First-principles data

r2SCAN+rVV10 gives 3L-WSe<sub>2</sub> with AbA/CaC/AbA stacking order (planes listed from the bottom, A/B/C for anions, doped via symmetric top and back gates, Fermi-Dirac smearing of 300 K, atomic coordinates frozen) (remark: not checked against measurements) a share of the carriers on layer 1 from the bottom with 3×10¹³ holes per cm² of 0.27, a share of the carriers on layer 2 from the bottom with 3×10¹³ holes per cm² of 0.45, a share of the carriers on layer 3 from the bottom with 3×10¹³ holes per cm² of 0.27, a share of the carriers on layer 1 from the bottom with 1×10¹³ holes per cm² of 0.24, a share of the carriers on layer 2 from the bottom with 1×10¹³ holes per cm² of 0.53 and a share of the carriers on layer 3 from the bottom with 1×10¹³ holes per cm² of 0.24.
r2SCAN+rVV10 gives 3L-MoS<sub>2</sub> with AbA/CaC/AbA stacking order (planes listed from the bottom, A/B/C for anions, doped via symmetric top and back gates, Fermi-Dirac smearing of 300 K, atomic coordinates frozen) (remark: not checked against measurements) a share of the carriers on layer 1 from the bottom with 3×10¹³ holes per cm² of 0.26, a share of the carriers on layer 2 from the bottom with 3×10¹³ holes per cm² of 0.48, a share of the carriers on layer 3 from the bottom with 3×10¹³ holes per cm² of 0.26, a share of the carriers on layer 1 from the bottom with 1×10¹³ holes per cm² of 0.23, a share of the carriers on layer 2 from the bottom with 1×10¹³ holes per cm² of 0.53 and a share of the carriers on layer 3 from the bottom with 1×10¹³ holes per cm² of 0.23.
rev-vdW-DF2 predicts that a 4-layer stack of BN in Ab Bc Ca Ab stacking (planes listed from the bottom, A/B/C for anions, doped via symmetric top and back gates, Fermi-Dirac smearing of 300 K, atomic coordinates frozen) (remark: not checked against measurements) has a share of the carriers on layer 1 from the bottom with 3×10¹³ holes per cm² of 0.59, a share of the carriers on layer 2 from the bottom with 3×10¹³ holes per cm² of 0.13, a share of the carriers on layer 3 from the bottom with 3×10¹³ holes per cm² of 0.08, a share of the carriers on layer 4 from the bottom with 3×10¹³ holes per cm² of 0.20, a share of the carriers on layer 1 from the bottom with 1×10¹³ holes per cm² of 0.80 and a share of the carriers on layer 2 from the bottom with 1×10¹³ holes per cm² of 0.15.
rev-vdW-DF2 gives an antiparallel bilayer of PtSe2 in AbC AcB stacking (sites lettered from the bottom, anions in capitals, doped by two symmetric gates, carriers at 300 K, atoms held fixed) (remark: not checked against measurements) a share of the carriers on layer 1 from the bottom with 3×10¹³ holes per cm² of 0.52, a share of the carriers on layer 2 from the bottom with 3×10¹³ holes per cm² of 0.48, a share of the carriers on layer 1 from the bottom with 1×10¹³ holes per cm² of 0.52, a share of the carriers on layer 2 from the bottom with 1×10¹³ holes per cm² of 0.48, a share of the carriers on layer 1 from the bottom with 0.3×10¹³ holes per cm² of 0.52 and a share of the carriers on layer 2 from the bottom with 0.3×10¹³ holes per cm² of 0.48.
r2SCAN+rVV10 predicts that an antiparallel bilayer of MoSe2 on WSe2 in AbA BaB stacking (sites lettered from the bottom, anions in capitals, strained to a common lattice, doped by two symmetric gates, carriers at 300 K, atoms held fixed) (remark: not checked against measurements) has a share of the carriers on layer 1 from the bottom with 3×10¹³ holes per cm² of 0.59, a share of the carriers on layer 2 from the bottom with 3×10¹³ holes per cm² of 0.41, a share of the carriers on layer 1 from the bottom with 1×10¹³ holes per cm² of 0.60, a share of the carriers on layer 2 from the bottom with 1×10¹³ holes per cm² of 0.40, a share of the carriers on layer 1 from the bottom with 0.3×10¹³ holes per cm² of 0.61 and a share of the carriers on layer 2 from the bottom with 0.3×10¹³ holes per cm² of 0.39.
rev-vdW-DF2 with spin-orbit coupling gives an α-In<sub>2</sub>Se<sub>3</sub> vdW bilayer stacked AcBbA BcCaB with fourfold coordination in the two inner cation planes (planes listed from the bottom, A/B/C for anions, doped via symmetric top and back gates, Fermi-Dirac smearing of 300 K, atomic coordinates frozen) (remark: not checked against measurements) a share of the carriers on layer 1 from the bottom with 3×10¹³ holes per cm² of 0.49, a share of the carriers on layer 2 from the bottom with 3×10¹³ holes per cm² of 0.51, a share of the carriers on layer 1 from the bottom with 1×10¹³ holes per cm² of 0.47, a share of the carriers on layer 2 from the bottom with 1×10¹³ holes per cm² of 0.53, a share of the carriers on layer 1 from the bottom with 0.3×10¹³ holes per cm² of 0.44 and a share of the carriers on layer 2 from the bottom with 0.3×10¹³ holes per cm² of 0.56.
rev-vdW-DF2 gives a 3 ML film of MoSe<sub>2</sub> with layer sequence (AbA)(BcB)(CaC) (planes listed from the bottom, A/B/C for anions, doped via symmetric top and back gates, Fermi-Dirac smearing of 300 K, atomic coordinates frozen) (remark: not checked against measurements) a share of the carriers on layer 1 from the bottom with 3×10¹³ holes per cm² of 0.17, a share of the carriers on layer 2 from the bottom with 3×10¹³ holes per cm² of 0.53, a share of the carriers on layer 3 from the bottom with 3×10¹³ holes per cm² of 0.30, a share of the carriers on layer 1 from the bottom with 1×10¹³ holes per cm² of 0.15, a share of the carriers on layer 2 from the bottom with 1×10¹³ holes per cm² of 0.57 and a share of the carriers on layer 3 from the bottom with 1×10¹³ holes per cm² of 0.29.
rev-vdW-DF2 with spin-orbit coupling predicts that a parallel bilayer of WS2 in AbA BcB stacking (sites lettered from the bottom, anions in capitals, doped by two symmetric gates, carriers at 300 K, atoms held fixed) (remark: not checked against measurements) has a share of the carriers on layer 1 from the bottom with 3×10¹³ holes per cm² of 0.47, a share of the carriers on layer 2 from the bottom with 3×10¹³ holes per cm² of 0.53, a share of the carriers on layer 1 from the bottom with 1×10¹³ holes per cm² of 0.46, a share of the carriers on layer 2 from the bottom with 1×10¹³ holes per cm² of 0.54, a share of the carriers on layer 1 from the bottom with 0.3×10¹³ holes per cm² of 0.46 and a share of the carriers on layer 2 from the bottom with 0.3×10¹³ holes per cm² of 0.54.